Simulation summary

Within EAM (force field), intermetallic TaCu3 (space group Fm-3m) is found to have a stiffness matrix element C11 of 242.4 GPa, a stiffness matrix element C12 of 20.66 GPa, a stiffness matrix element C13 of 101.3 GPa, a stiffness matrix element C33 of 110.4 GPa and a stiffness matrix element C44 of 43.03 GPa.